v2-sregTM run on Zr3In, (0001) film, about 10 Å thick finished: DOS within ~0.2 eV of EF = 1.532 states/eV per atom
PBEsol run on BaSr₂Ti₃O₉ in P3̄m1, neutral titanium-site vacancy (V_Ti) (site 1 of 2), 30-atom cell finished: computed widest DOS gap near the Fermi level EF = 1.730 eV, computed energy gap between occupied and unoccupied states = 0.000 eV
r2SCAN run on half-Heusler ZrPdGe in F-43m finished: computed widest DOS gap near the Fermi level EF = 0.737 eV, computed energy gap between occupied and unoccupied states = 0.737 eV
PBEsol run on Fe₁₂CoNi₃ in Pm3̄m finished: enthalpy of formation = 0.04 eV/atom
AM05 run on Ti₅MoMn₆, thin (001)-oriented layer, about 12 Å thick ({110} on the underlying cubic axes) finished: DOS within ~0.2 eV of EF = 1.082 states/eV per atom, spin polarization near the Fermi level = -15.15 %, largest on-site spin moment = 1.536 μB
HSE06 run on YAlSi in P-62m, (10-10) surface, 18.1 Å film (remark: doubtful: it includes the strain energy of another functional's geometry) finished: surface energy σ = 1.24 J/m2
LDA run on La2AlSi in P21/m, (110) surface, 10.0 Å film (remark: doubtful: it includes the strain energy of another functional's geometry) finished: surface energy σ = 1.23 J/m2
LDA run on Ni₂CuIn in I4̄m2, (100) surface, 3.7 Å film (remark: doubtful: it includes the strain energy of another functional's geometry) finished: surface energy σ = 1.73 J/m2
r2SCAN run on Zr₆PdSn₂ in P31m, indium incorporated on the tin sublattice (In_Sn), 1 in 6 finished: DOS within ~0.4 eV of EF = 0.909 states/eV per atom
HISS run on Gd₂O₃, thin (112̄0)-oriented layer, about 7 Å thick, with Sc for the outermost Gd finished: VBM depth below vacuum = 6.50 eV
N12-SX run on Ba₂NiB₂O₆ in C2/m, (100) surface, 12.3 Å film finished: computed E_gap = 3.48 eV
GAM run on Cu₃Ge in Pm3̄m, (311) surface, 4.4 Å film (remark: doubtful: it includes the strain energy of another functional's geometry) finished: surface energy σ = 1.19 J/m2
LDA run on Ba₄CaAl₅Sn in P6̄m2, neutral barium-site vacancy (V_Ba) (14-fold site), 33-atom cell, from the pure elements (remark: doubtful: it includes the strain energy of another functional's geometry) finished: formation enthalpy = 2.17 eV
r2SCAN run on skutterudite RhP₃, silver incorporated on the rhodium sublattice (Ag_Rh), 1 in 8 finished: DOS within ~0.4 eV of EF = 0.177 states/eV per atom
PBEsol+DMFT run on FeIr₃ in P4/mmm, antimony incorporated on the iridium sublattice (Sb_Ir) (site 2 of 2), 1 in 24 finished: largest long-lived d-shell local moment in the paramagnetic state = 0.978 μB, largest instantaneous d-shell moment m_inst = 2.103 μB
BEEF-vdW run on CaYIr2Ga in Imm2, (100) surface, 10.1 Å film (remark: doubtful: it includes the strain energy of another functional's geometry) finished: surface energy σ = 1.24 J/m2
PET-OMAD-S (machine-learned potential) run on Bi3Te2Se2 in C2/m finished: V/N = 31.8 Å³/atom
PBEsol run on Ga₂GeO₅ in Cmcm finished: V/N = 10.8 Å³/atom
PBEsol run on SnS₂ in Fd3̄m, copper incorporated on the tin sublattice (Cu_Sn), 6.25% Cu finished: net magnetic moment of the simulation cell (spin only) = 1 μB, largest on-site spin moment = 0.246 μB
PBEsol run on CdZn₃S₄ in Cm, (010) surface, 9.6 Å film finished: electron affinity χ = 3.81 eV
HSE06 run on ScIn₃S₆ in P2₁/m, neutral sulfur-site vacancy (V_S) (site 1 of 6), 40-atom cell finished: computed widest DOS gap near the Fermi level EF = 1.693 eV, computed energy gap between occupied and unoccupied states = 1.693 eV
r2SCAN run on Cd2OTe in I-42d, neutral Cd vacancy, 32-atom cell, from the pure elements finished: formation enthalpy = 2.17 eV
LDA run on InAl₅Sb₂As₄ in Pm finished: computed E_gap = 0.70 eV
vdW-DF-C09 run on Hf2WTiO8 in Pm, Nb substituting for Hf (site 1 of 2), 1 in 4 (remark: doubtful: it includes the strain energy of another functional's geometry) finished: energy of substitution = 2.95 eV